Computed values

* BaTeO3 (P21/m): PBEsol bulk modulus 49 GPa
* orthorhombic Ga₂Te₅ (Cmc2₁): PET-MAD-S 1.6+D3(BJ) (machine-learned potential) bulk modulus 20 GPa
* cubic B₄As₃P (P4̄3m): PBEsol bulk modulus 148 GPa
* tetragonal YSc₃Pd₄ (P4/mmm): SevenNet-0 (machine-learned potential) bulk modulus 103 GPa